First-principles data

Compound; System; Functional; Remark; Result
MgO; complex of a vacancy on the O sublattice and substitutional Li on the Mg site, charge +1, atom: Li with 5 O at 1.92 to 2.15 Å, part of the defect; PBEsol ΔSCF on r2SCAN geometries; such values missed their lab check, which had only other elements; Li 1s core-level binding energy shift relative to substitutional Li on the Mg site in charge state -1 0.91 eV
ZnSe; complex of substitutional Li on the Zn site and substitutional In on the Zn site, charge 0, atom: Li with 4 Se at 2.45 to 2.49 Å, part of the defect; r2SCAN ΔSCF; such values missed their lab check, which had only other elements; "Li 1s core-level binding energy shift relative to substitutional Li on the Zn site in charge state -1 0.37 eV; Li 1s BE shift due to initial-state effects, relative to the Li-on-Zn defect at q = -1 0.37 eV; final-state contribution to the Li 1s core-level shift relative to Li on the Zn site in charge state -1 0.00 eV"
GaN; complex of substitutional Li on the Ga site and substitutional As on the N site, charge 0, atom: Li with 3 N at 1.91 to 1.94 Å, 1 As at 2.39 Å and 2 Ga at 2.55 Å, part of the defect; r2SCAN ΔSCF; "such values missed their lab check, which had only other elements; HSE06 may give another structure"; "Li 1s core-level binding energy shift relative to substitutional Li on the Ga site in charge state -2 1.86 eV; Li 1s BE shift due to initial-state effects, relative to the Li-on-Ga defect at q = -2 2.22 eV; final-state contribution to the Li 1s core-level shift relative to Li on the Ga site in charge state -2 -0.36 eV"
m-HfO₂; complex of an interstitial Li atom and a vacancy on the Hf sublattice, charge -1, atom: Li with 5 O at 1.94 to 2.30 Å, part of the defect; r2SCAN ΔSCF; such values missed their lab check, which had only other elements; "Li 1s core-level binding energy shift relative to substitutional Li on the Hf site in charge state -3 0.51 eV; Li 1s BE shift due to initial-state effects, relative to the Li-on-Hf defect at q = -3 0.52 eV; final-state contribution to the Li 1s core-level shift relative to Li on the Hf site in charge state -3 -0.01 eV"